Calculated properties

a Si dangling bond (backed by three Si) near the interface of HfSiO4 on Si(001), 0.6 Å into the Si from interface 1, the upper (001) face of Si against HfSiO4, total charge 0, reaction: Si-H + HCl → Si-Cl + H2 | DFT-r2SCAN (remark: one path at one site in one model; not checked against measurements) | energy of the initial state relative to the neutral passivated site alone and HCl in the gas 0.74 eV | energy of the transition state relative to the neutral passivated site alone and HCl in the gas 1.16 eV | energy of the final state relative to the neutral passivated site alone and HCl in the gas -0.03 eV | reaction energy from separated reactants to separated products -0.15 eV
Si dangling-bond trap with three C back-bonds near the nitridated SiO2/4H-SiC interface on the polar faces, 0.7 Å into the 4H-SiC from interface 1, the Si face, (0001), of 4H-SiC against nitrided SiO2, total charge 0, reaction: Si-H + HCl → Si-Cl + H2 | HISS (remark: one path at one site in one model; not checked against measurements) | energy of the initial state relative to the neutral passivated site alone and HCl in the gas 1.50 eV | energy of the transition state relative to the neutral passivated site alone and HCl in the gas 2.87 eV | reaction energy from separated reactants to separated products -0.34 eV